DFT results

| crystal | system | theory | remark | 7th highest harmonic frequency of the guest (host atoms fixed) [1/cm] | 8th highest harmonic frequency of the guest (host atoms fixed) [1/cm] |
|---|---|---|---|---|---|
| a-C:H with 36 at.% H (modeled as C96H54) | one CO2 molecule, TS for passage through one cell's bottleneck, a ring of 24 C, centre 2.03 Å from the closest atom of the undisturbed matrix, closest approach of guest O to host H 1.91 Å | r2SCAN+rVV10 | the glass is a bond-switching model; for the intact gas, which may also react with the glass | 160 | 110 |